At the r2SCAN+rVV10 level, tetragonal Li<sub>2</sub>HfPtSb<sub>2</sub> (001) (P-4m2, tetragonal) shows a surface energy of 0.39 J/m². According to r2SCAN+rVV10, the (10-11) surface of 4H-SnS2 (P63mc) has a surface energy of 0.55 J/m².